{"formula": "oxygen vacancy in amorphous Ga–Zn–O (Ga:Zn = 1:1)", "case": "averaged over sites", "xc": "HSE", "remark": "a learned potential made the glass; not checked against measurements; the RPA puts such levels lower in energy", "transition level below conduction band (+2/0) [eV]": 0.36, "transition level below conduction band (+2/0, after any downhill hop at each charge) [eV]": 0.18}
{"formula": "O_i in a-InGaZnO4 (quench rate 3 K/ps)", "case": "at a site where it rests at charge 0 as a peroxide ion, with O bonded to In at 2.19 Å, In at 2.22 Å, Zn at 2.26 Å, and O bonded to Ga at 2.10 Å, Zn at 2.11 Å", "xc": "HSE06 (relaxed in HSE06)", "remark": "a learned potential made the glass; not checked against measurements, and a related check on crystals missed; one site in one model", "transition level below conduction band (0/-1) [eV]": 1.05, "transition level above valence band (0/-1) [eV]": 1.73}